Formula	System	Theory	Remark	Contact hyperfine coupling to the Zn-67 nucleus [MHz]	Smallest-magnitude ⁶⁷Zn A-tensor principal component [MHz]	⁶⁷Zn hyperfine principal value (intermediate in magnitude) [MHz]	Principal value of A(⁶⁷Zn) with the largest magnitude [MHz]
amorphous In-Ga-Zn-O (In:Ga:Zn = 1:3:2)	Zn atom (neighbours O at 1.92, 1.94 and 2.21 Å; H at 1.65 Å; nearest metal Zn at 2.93 Å; 1.65 Å from the defect) at an O vacancy holding one H (charge 0; as H on metal; the missing O was bonded to 1 In, 1 Ga and 1 Zn; nearest metals Zn at 1.9 Å, In at 2.2 Å, Ga at 2.9 Å, Zn at 3.3 Å and Zn at 3.7 Å)	r²SCAN	not checked against measurements; a learned potential made the glass; the isotropic part lacks core polarization; this form is never the stable one in HSE06	66.1	62.3	63.9	72.2
amorphous In-Ga-Zn-O (In:Ga:Zn = 1:3:6)	Zn atom (neighbours O at 1.97, 1.97, 1.99 and 2.08 Å; nearest metal Zn at 3.09 Å; 4.59 Å from the defect) at an O vacancy (charge +1; the missing O was bonded to 2 Ga and 2 Zn; nearest metals Ga at 1.9 Å, Zn at 2.4 Å, Zn at 2.4 Å, Ga at 2.7 Å and Ga at 3.5 Å)	r²SCAN	not checked against measurements; a learned potential made the glass; the isotropic part lacks core polarization; this form is never the stable one in HSE06	7.8	7.1	7.6	8.8
amorphous InGaZnO4	Zn atom (neighbours O at 1.91, 1.95, 1.98 and 2.02 Å; H at 1.76 Å; nearest metal Zn at 2.89 Å; 1.76 Å from the defect) at interstitial H (charge 0; as H on metal; nearest metals Zn at 1.8 Å, Zn at 2.4 Å, Ga at 2.4 Å, In at 2.5 Å and In at 2.9 Å)	HSE06 on r2SCAN geometries	a learned potential made the glass; the isotropic part lacks core polarization; this form is never the stable one in HSE06	-52.7	-35.6	-55.6	-66.7
amorphous GaZnO_x (Ga/Zn = 1/2)	Zn atom (neighbours O at 1.92, 1.97, 2.04 and 2.05 Å; nearest metal Zn at 2.87 Å; 4.65 Å from the defect) at an O vacancy (charge +1; the missing O was bonded to 2 Ga and 2 Zn; nearest metals Zn at 1.7 Å, Ga at 1.8 Å, Ga at 2.2 Å, Zn at 2.9 Å and Ga at 3.6 Å)	LAK on r2SCAN geometries	not checked against measurements; a learned potential made the glass; the isotropic part lacks core polarization; this form is never the stable one in HSE06	14.5	13.8	13.9	15.9
amorphous In-Ga-Zn-O (In:Ga:Zn = 2:3:1)	Zn atom (neighbours O at 1.90, 1.99, 2.00 and 2.11 Å; nearest metal Ga at 2.82 Å; 5.11 Å from the defect) at an O vacancy (charge +1; the missing O was bonded to 1 In, 1 Ga and 1 Zn; nearest metals In at 1.9 Å, Zn at 2.3 Å, Ga at 2.6 Å, In at 3.0 Å and In at 3.2 Å)	r²SCAN	not checked against measurements; a learned potential made the glass; the isotropic part lacks core polarization; this form is never the stable one in HSE06	11.7	11.2	11.4	12.5
amorphous In-Ga-Zn oxide (In:Ga:Zn = 1:1:2)	Zn atom (neighbours O at 1.86, 1.94 and 2.24 Å; H at 1.69 Å; nearest metal Ga at 2.77 Å; 1.69 Å from the defect) at an O vacancy holding one H (charge 0; as H on metal; the missing O was bonded to 1 In and 3 Zn; nearest metals Zn at 1.7 Å, In at 1.9 Å, Zn at 2.1 Å, Zn at 2.6 Å and Zn at 3.5 Å)	r²SCAN	not checked against measurements; a learned potential made the glass; it may ionize in a larger cell; the isotropic part lacks core polarization; this form is never the stable one in HSE06	-18.0	-12.7	-18.3	-22.9
amorphous GaZnO_x (Ga/Zn = 2/1)	Zn atom (neighbours O at 1.87, 1.97, 2.01, 2.24 and 2.34 Å; nearest metal Ga at 2.84 Å; 3.97 Å from the defect) at interstitial H (charge 0; as H on metal; nearest metals Zn at 1.8 Å, Zn at 1.9 Å, Zn at 2.8 Å, Zn at 3.1 Å and Ga at 3.3 Å)	LAK on r2SCAN geometries	a learned potential made the glass; the isotropic part lacks core polarization; this form is never the stable one in HSE06	19.6	16.6	17.9	24.4
amorphous GaZnO_x (Ga/Zn = 1/5)	Zn atom (neighbours O at 1.92, 1.95 and 1.96 Å; nearest metal Zn at 2.53 Å; 2.19 Å from the defect) with the most spin in its sphere at an O vacancy (charge +1; the missing O was bonded to 5 Zn; nearest metals Zn at 2.2 Å, Zn at 2.2 Å, Zn at 2.3 Å, Zn at 2.4 Å and Zn at 2.7 Å)	LAK on r2SCAN geometries	not checked against measurements; a learned potential made the glass; it may ionize in a larger cell; the isotropic part lacks core polarization; this form is never the stable one in HSE06	238	226	230	257
amorphous InZnO_x (In/Zn = 1/3)	Zn atom (neighbours O at 2.00, 2.01, 2.05 and 2.08 Å; H at 1.68 Å; nearest metal Zn at 2.80 Å; 1.68 Å from the defect) at interstitial H (charge 0; as H on metal; nearest metals Zn at 1.7 Å, Zn at 2.0 Å, Zn at 2.2 Å, Zn at 2.7 Å and Zn at 2.8 Å)	LAK on r2SCAN geometries	a learned potential made the glass; the structure isn't a minimum in HSE06; the isotropic part lacks core polarization; this form is never the stable one in HSE06	-7.7	-9.7	10.9	-24.4
amorphous In-Ga-Zn-O (In:Ga:Zn = 1:1:4)	Zn atom (neighbours O at 1.94, 1.95 and 1.95 Å; nearest metal Zn at 2.74 Å; 2.08 Å from the defect) at an O vacancy (charge +1; the missing O was bonded to 4 Zn; nearest metals Zn at 2.0 Å, Zn at 2.1 Å, Zn at 2.2 Å, Zn at 3.2 Å and Zn at 3.3 Å)	r²SCAN	not checked against measurements; a learned potential made the glass; the isotropic part lacks core polarization; this form is never the stable one in HSE06	165	155	157	182
amorphous GaZnO_x (Ga/Zn = 1/1)	Zn atom (neighbours O at 1.92, 1.93 and 2.00 Å; H at 1.67 Å; nearest metal Zn at 2.69 Å; 1.67 Å from the defect) at interstitial H (charge 0; as H on metal; nearest metals Zn at 1.7 Å, Zn at 1.9 Å, Ga at 3.1 Å, Zn at 3.4 Å and Ga at 3.6 Å)	LAK on r2SCAN geometries	a learned potential made the glass; the structure isn't a minimum in HSE06; the isotropic part lacks core polarization; this form is never the stable one in HSE06	29.1	13.3	23.1	50.9
amorphous In-Zn oxide (In:Zn = 1:2)	Zn atom (neighbours O at 1.96, 1.97, 2.10 and 2.11 Å; H at 1.74 Å; nearest metal Zn at 2.93 Å; 1.74 Å from the defect) at interstitial H (charge 0; as H on metal; nearest metals Zn at 1.7 Å, Zn at 1.8 Å, In at 2.3 Å, In at 2.7 Å and Zn at 3.5 Å)	LAK on r2SCAN geometries	a learned potential made the glass; the isotropic part lacks core polarization; this form is never the stable one in HSE06	3.8	-3.6	-5.6	20.5